crystal; symmetry; case; functional; work function [eV]
Zr2TaC2; C2/c; (11-1) surface; DFT-r2SCAN; 3.51
In₂SbTe(111); P4/mmm, tetragonal; -; r2SCAN+rVV10; 4.51
ScFe₄Si₂ (scandium iron silicide); Pnnm, orthorhombic; (121) slab; DFT-r2SCAN; 4.24
Ti₂V₂C₃ (titanium vanadium carbide); C2/m, monoclinic; (311̄) slab; r2SCAN+rVV10; 4.22
θ-CuGa₂(100); P4/mmm, tetragonal; -; DFT-r2SCAN; 4.37
intermetallic Nd₅GaBi₃(101̄0); P6₃/mcm, hexagonal; -; r2SCAN+rVV10; 3.84
Ge₂Te₃(101̄2); P3̄1m, trigonal; -; DFT-r2SCAN; 4.83
NbV2C2; R-3m; (0001) surface; DFT-r2SCAN; 4.44
intermetallic BaAg₅(112̄0); P6/mmm, hexagonal; -; DFT-r2SCAN; 3.65
intermetallic Ta₂Fe₇(110); Fmmm, orthorhombic; -; DFT-r2SCAN; 4.18
Ba₅Rh₁₄B₁₀ (barium rhodium boride); Fmmm, orthorhombic; (117) slab; DFT-r2SCAN; 2.49
Co₈N (cobalt nitride); Fm3̄m, cubic; (110) slab; DFT-r2SCAN; 4.52